Computed values

Formula  Case  Method  Remark  Nuclear quadrupole coupling constant C_Q of ¹⁷O [MHz]
amorphous InGaZnO4 with a low mass density of 4.75 g cm⁻³  O atom (bonded to 1 In, 2 Ga and 1 Zn at 1.91 to 2.25 Å), quenched sample no. 7, free of defects  HSE06 on r2SCAN geometries  such values missed their lab check; a learned potential made the glass  -3.56